Calculated properties

## FSG (SiOF) with 7 at.% F (modeled as Si₃₆F₈O₆₈), one triplet O2 molecule, at the limiting constriction of one model cell, a ring with 11 Si and 11 O, centered 2.22 Å from the closest atom of the gas-free glass, tightest contact O–O at 2.60 Å
r2SCAN on r2SCAN+rVV10 geometries results
remark: not checked against measurements; the glass is a bond-switching model; the search can miss sites where the gas takes an electron or reacts
barrier to permeation (highest point of the easiest path through the glass, relative to the free gas): 0.52 eV
barrier to diffusion (highest point of the easiest path through the glass, relative to the lowest site): 0.62 eV

## adsorbate-free anatase TiO₂(101), reaction Ti* + 4 Hhfac(g) → Ti vacancy holding 4 H + Ti(hfac)4(g) at a top Ti atom (originally bonded to 5 O), 1.55 nm^2 surface supercell
ωB97M-V//r2SCAN+rVV10 results
remark: r2SCAN+rVV10 missed its lab check on which materials etch
overall reaction energy per atom removed: -1.40 eV

## initially clean Ge(100)-p(2×2) with buckled dimers after adsorption of 4.7 HCl molecules per nm², 1.28 nm^2 surface supercell
r2SCAN+rVV10 results
remark: a rebuilt layer, which a real surface needn't reach; from a provisional projection
mean H-Ge ICOHP (added H bonded to 1 Ge): -6.05 eV
mean H-Ge bond order ICOBI (added H bonded to 1 Ge): 0.92

## Al₃Sc in Pm3̄m, cubic, freestanding 0.71-nm-thick (111)-oriented thin film, 3 layers of atoms, upper face decorated with ordered fluorine adatoms (3.5 nm⁻²), J ∥ [101̄], T = 300 K
PBEsol on rescaled r2SCAN geometries results
remark: not checked against measurements
ballistic conductance per width: 2.50 G₀/nm
ballistic conductance per cross-sectional area: 0.274 ×10¹⁵ S/m²
ratio to the bulk's ballistic conductance per area: 0.476
ratio to the bulk's conductivity (at the same constant relaxation time): 0.262
ratio to the clean film's ballistic conductance (along the same crystal direction): 0.825

## Mo(NMe2)4 adsorbed on W(110), with half a layer of O in threefold hollows (2×1), non-dissociative adsorption, θ = 0.88 nm⁻²
r2SCAN+rVV10 results
shortest bond from adsorbate N to surface W: 2.29 Å
shortest bond from adsorbate Mo to surface O: 2.13 Å
largest change in Mo-N bond length on adsorption: 0.270 Å
largest change in C-N bond length on adsorption: 0.021 Å
largest change in C-H bond length on adsorption: -0.017 Å

## amorphous Al₂O₃ sandwiched between Mo(110) electrodes with 6.2 additional O atoms/nm², added Nb atom (bonded to 5 O at 2.02 to 2.15 Å and 1 Mo at 3.13 Å; 2.1 Å into the amorphous Al2O3 from the electrode's outer plane) at Nb on Al's site (2.1 Å into the amorphous Al2O3 from the electrode's outer plane) in a stack
LAK ΔSCF on r2SCAN geometries results
remark: atoms' shifts narrowly missed their lab check; one small model of the interface; the stack has a lower, rebuilt form; a final state screened by an electron from the metal, up to 1 eV under the poorly screened one; the oxide's binding energies are probably too high
difference of the Nb 3d binding energy from that of gaseous NbF5 (the solid's counted from the Fermi level, and the gas's from the vacuum level): -12.92 eV

## single Cu adatom on Cu(111) at an O coverage of 0.25 ML
transition-state theory on RPBE with r2SCAN+rVV10's prefactor results
remark: not checked against measurements; the added element's arrangement is assumed
rate per path of hopping in the easiest direction (25 °C): 0.45 s⁻¹
rate per path of hopping in the easiest direction (100 °C): 210 s⁻¹
rate per path of hopping in the easiest direction (250 °C): 230000 s⁻¹
rate per path of hopping in the easiest direction (400 °C): 1.1e+07 s⁻¹

## interstitial O₂ molecule in amorphous In-Ga-Zn oxide (In:Ga:Zn = 1:2:1), at a site beside a void where it rests at charge 0 as a triplet O2 molecule, with O bonded to In at 2.59 Å, and O bonded to In at 2.45 Å
r2SCAN results
remark: a learned potential made the glass; not checked against measurements, and a related check on crystals missed; one site in one model; includes a lasting rearrangement of the glass
effective correlation energy U: 0.88 eV

## gas-phase ion-pair formation e⁻ + AlMe3(SMe2) → AlMe3⁻ + Me2S⁺ + e⁻
PBE0-D3(BJ)//ωB97X-D3(BJ) results
remark: not checked against measurements
thermochemical threshold energy at 0 K: 9.21 eV

## reaction Rh(C2H4)2(Cp)* + H* → Rh(C2H4)2* + CpH* on Si-terminated MnP-type RhSi(011) (axes b < a < c)
harmonic transition-state theory on r2SCAN+rVV10//rev-vdW-DF2 results
remark: the same calculation in rev-vdW-DF2 missed its lab check on barriers; DFT didn't follow the whole path
log10 of the forward rate constant in s⁻¹ (200 °C, per site at unit coverages): 3.3
log10 of the forward rate constant in s⁻¹ (300 °C, per site at unit coverages): 5.1
log10 of the forward rate constant in s⁻¹ (400 °C, per site at unit coverages): 6.5
log10 of the backward rate constant in s⁻¹ (300 °C, per site at unit coverages): -13.2

## Zr–Ta pair (neutral atoms, isolated), lowest-energy state found, with respect to the isolated atoms
scalar-relativistic MP2 results
remark: not checked against measurements
interaction energy (0.4 Å apart): 6745.3 eV
interaction energy (0.45 Å apart): 4740.0 eV
interaction energy (0.5 Å apart): 3348.6 eV
interaction energy (0.6 Å apart): 1747.4 eV
interaction energy (0.7 Å apart): 989.3 eV
interaction energy (0.8 Å apart): 586.5 eV

## monoclinic ZrO₂ in P2₁/c, monoclinic, C_O center, charge state +2, S = 1, O site with 3 Zr neighbors at 2.09 Å on average, approximate C1 symmetry
r2SCAN on HSE06 geometries results
remark: this charge is never the stable one; the ground state is unsure
net spin on all the C atoms: 1.19 electrons
net spin on all the O atoms: 0.52 electrons
net spin on all the Zr atoms: 0.29 electrons

## an intermediate of the gas-phase ligand exchange WF6 + Al(CH3)2Cl → WClF5 + Al(CH3)2F, singlet, with both the old and the new bonds
PBE0-D3(BJ)//ωB97X-D3(BJ) results
remark: not checked against measurements
enthalpy at 298 K relative to the separated reactants: -17.3 kJ/mol

## amorphous HfF4, reaction Hf* + 4 F* + 2 HCl(g) → Hf vacancy + HfF2Cl2(g) + 2 HF(g) at a top Hf atom (originally bonded to 6 F), 1.39 nm² cell
rev-vdW-DF2//r2SCAN+rVV10 results
remark: r2SCAN+rVV10 missed its lab check on which materials etch; one site of one small amorphous model
overall reaction energy per atom removed: 2.65 eV

## gas-phase DEA reaction Mo(CF₃)F₅ + e⁻ → Mo(CF₃)F₄ + F⁻
ωB97M-V//ωB97X-D3(BJ) results
remark: not checked against measurements
thermochemical threshold energy at 0 K: -0.01 eV

## amorphous In-Ga-Zn oxide (In:Ga:Zn = 3:1:2), O atom (bonded to 2 In and 1 Zn; 3.42 Å from the defect) at interstitial H (charge +1; as a hydroxyl; nearest metals In at 2.5 Å, Zn at 2.5 Å, Zn at 2.5 Å, Ga at 2.7 Å and Ga at 3.0 Å)
LAK on r2SCAN geometries results
remark: such values missed their lab check; a learned potential made the glass
quadrupole coupling C_Q of ¹⁷O: 5.76 MHz

## gaseous Mn(CO)2, name: dicarbonylmanganese
ωB97M-V//ωB97X-D3(BJ) results
ground-state spin multiplicity: 4

## amorphous indium gallium zinc oxide with an atomic ratio of In:Ga:Zn = 10:1:1, In atom (bonded to 5 O and 1 H; to 5 O without the defect; 2.24 Å from the defect) at interstitial H (charge -1; as H on metal; nearest metals In at 1.9 Å, In at 2.2 Å, In at 2.5 Å, In at 3.4 Å and In at 3.6 Å)
r2SCAN results
remark: such values missed their lab check, which had only other elements; a learned potential made the glass; usually not the lowest form at this charge; includes a lasting rearrangement of the glass
quadrupole coupling C_Q of ¹¹⁵In: 174 MHz
field-gradient asymmetry η: 0.55

## Si(100)-(2×1), with one OH and one H on each dimer, and every OH on the same side of the row, C atom (in C3H6O2; bonded to 2 O and C, and to Si of the surface) of reacted EtCOOH (inserted into a surface Si-Si bond), coverage 0.85 per nm²
r2SCAN on r2SCAN+rVV10 geometries results
remark: other products may be lower
Bader charge of C (ground state): 0.46 e
Bader charge of C (with the core hole, counting its charge): -0.25 e
adsorbate's gain of Bader electrons with the core hole (which overstates the charge transfer): 0.38

## the gas-phase dissociative ionization e⁻ + ZrEt → Zr⁺ + C2H5 + 2 e⁻
PBE0-D3(BJ)//ωB97X-D3(BJ) results
remark: not checked against measurements; a ground state's spin is unsure; an atom's spin-orbit lowering may be too small
thermochemical threshold energy at 0 K: 8.80 eV

## amorphous InGaZnO₄ (a-InGaZnO₄), O atom (neighbours Ga at 1.84 Å (which has 4 O), Ga at 1.89 Å (3 O), Zn at 1.92 Å (5 O); 2.82 Å from the defect) at an O vacancy (charge +1; the missing O was bonded to 1 In and 3 Ga; nearest metals Ga at 2.0 Å, Ga at 2.3 Å, Ga at 2.4 Å, In at 2.5 Å and Ga at 3.7 Å)
LAK on r2SCAN geometries results
remark: a learned potential made the glass; it may ionize in a larger cell; this form is never the stable one in HSE06
net s spin on the atom (in its PAW sphere): 0.007 electrons
net p spin on the atom (in its PAW sphere): 0.039 electrons

## Al in Fm-3m, free-standing 0.71 nm thick (110) film, 5 atomic layers, 300 K, current along [1-10]
RPBE on rescaled r2SCAN geometries results
remark: not checked against measurements
ballistic conductance per width (Fermi level shifted by -0.2 eV): 12.4 G₀/nm
ballistic conductance per width (Fermi level shifted by -0.1 eV): 12.1 G₀/nm
ballistic conductance per width (Fermi level shifted by +0.1 eV): 12.9 G₀/nm
ballistic conductance per width (Fermi level shifted by +0.2 eV): 13.5 G₀/nm

## reaction Mo(Cp)* → Mo* + (Cp)* on Mo(110)
harmonic transition-state theory on RPBE//rev-vdW-DF2 results
log10 of the forward rate constant in s⁻¹ (200 °C): 11.4
log10 of the forward rate constant in s⁻¹ (300 °C): 11.6
log10 of the forward rate constant in s⁻¹ (400 °C): 11.8
log10 of the backward rate constant in s⁻¹ (300 °C, per site at unit coverages): 10.7

## amorphous Al₂O₃ surface at a coverage of 7.2 F atoms per nm², surface Al atom (bonded to F and 3 O, and to C of the adsorbate; 1.4 Å below the adsorbate-free surface's top heavy atom) beside intact adsorbed AlEt3, surface coverage 0.90 nm⁻²
r2SCAN+rVV10 results
remark: one small patch, and a learned potential made the glass; the surface is metastable, as it has a lower form; partly dissociated, with a bond stretched by over 18%; a bond of the surface opens
bond length Al-F: 1.84 Å
shortest bond length Al-O: 1.87 Å
longest bond length Al-O: 1.97 Å
bond length Al-C (to the adsorbate): 2.00 Å

## β-Si3N4(0001) with 6.0 NH2 and 6.0 NH per nm², N atom (in C4H15HfN4; bonded to H, N and Hf; accepting an H bond from N) of the adsorbed product of the step N-Hf(NMe2)3* + N2H4 → N-Hf(NMe2)2(NHNH2)* + HNMe2 (earlier: Hf(NMe2)4 binds at N-H and loses NMe2 as HNMe2), coverage 0.67 per nm²
r2SCAN ΔSCF on r2SCAN+rVV10 geometries results
remark: not checked against measurements; the product may have lower forms
core-level N 1s binding-energy shift (relative to N bonded to 2 H and N in gaseous N2H4): -3.95 eV
initial-state part of the N 1s shift (relative to N bonded to 2 H and N in gaseous N2H4): -1.50 eV
final-state (screening) part of the N 1s shift (relative to N bonded to 2 H and N in gaseous N2H4): -2.45 eV

## 4H-SiC, O_C–B_C complex, 4H polytype, charge 0, spin 1/2, on the hexagonal site of C and the quasi-cubic site of C, about Cs symmetry, nucleus: C with 4 Si at 1.87 to 1.89 Å, 4.62 Å from the atom with the most spin
HSE06 results
isotropic ¹³C hyperfine coupling a: 16.7 MHz
axial ¹³C hyperfine coupling b (A∥ = a + 2b): 1.71 MHz
net spin on the atom (in its Voronoi cell): 0.018 electrons
net s spin on the atom (in its PAW sphere): 0.003 electrons
net p spin on the atom (in its PAW sphere): 0.009 electrons

## gas-phase reaction ZrCp2H2 → ZrCp2H + H
a collision-limit estimate on CCSD(T)//PBE0-D3(BJ) results
remark: not checked against measurements
log10 of an upper bound on the high-pressure rate constant in s⁻¹ (200 °C): -14.8
log10 of an upper bound on the high-pressure rate constant in s⁻¹ (300 °C): -9.2
log10 of an upper bound on the high-pressure rate constant in s⁻¹ (400 °C): -5.3

## the gas-phase dissociation Sb(SiMe3)3 → Sb(SiMe3)2 + SiMe3
B2GP-PLYP-D3(BJ)//ωB97X-D3(BJ) results
remark: not checked against measurements
bond dissociation energy at 0 K: 2.79 eV

## an extra Sn atom in organosilicate glass (SiCOH) with two methyl groups to three Si, charge 0, mean over cells
r2SCAN results
remark: not checked against measurements; the glass is a bond-switching model
barrier to migrate 10 Å from its lowest site: 2.17 eV

## surface reaction CCHCH₂CC_ads → CCH₂CHC_ads + C_ads over Ir(111)
rev-vdW-DF2 results
remark: not checked against measurements
reaction energy (each species adsorbed separately): -0.30 eV

## the reaction AlH2(acac)* → AlH(acac)* + H* on Al/Ir-terminated IrAl(110), acac: acetylacetonate
harmonic transition-state theory on rev-vdW-DF2 results
remark: this method missed its lab check on barriers; a bond is so stretched that an adsorbate may be little more than its pieces
log10 of the forward rate constant in s⁻¹ (200 °C): 11.7
log10 of the forward rate constant in s⁻¹ (300 °C): 12.0
log10 of the forward rate constant in s⁻¹ (400 °C): 12.2
log10 of the backward rate constant in s⁻¹ (300 °C, per site at unit coverages): 10.0

## TiO₂ in the rutile structure with Al on 2 of the Ti sites and 1 O site left vacant in 8 formula units, lowest arrangement found, (100) film clamped to the lattice of RuO2, space group Cm, the ideal rutile cell's axes
LDA results
remark: the same calculation in PBEsol on the r2SCAN+rVV10 structure missed its lab check; functionals give different space groups
optical permittivity along a: 5.73
optical permittivity along b: 5.74
optical permittivity along c: 6.42